DFT results

We ran r²SCAN on monoclinic Cs₂CaZn₂Te₄ (C2/m, No. 12) and found that its average Zn-site bond length (4 nearest neighbors) is 2.717 Å.

When monoclinic BaSr₂Zn₃O₆ (C2, No. 5) is calculated with HSE, the average Zn-site bond length (4 nearest neighbors) is 1.974 Å.

When monoclinic ordered Zn₀.₈Hg₀.₂S₀.₈Te₀.₂ (Cm, No. 8) is calculated with r²SCAN, the average Zn-site bond length (4 nearest neighbors) is 2.396 Å.

When ZnHg3TeSe3 (Cm) is calculated with GGA-PBEsol, the average Zn-site bond length (4 nearest neighbors) is 2.535 Å.

When monoclinic ZnNb₂Se₆ (C2/m, No. 12) is calculated with rVV10, the average Zn-site bond length (4 nearest neighbors) is 2.583 Å.

We ran HSE on monoclinic Mg₂ZnSn₃O₆ (Cm, No. 8) and found that its average Zn-site bond length (4 nearest neighbors) is 2.092 Å.

When monoclinic Ag₂ZnSiS₂Se₂ (C2, No. 5) is calculated with r²SCAN, the average Zn-site bond length (4 nearest neighbors) is 2.424 Å.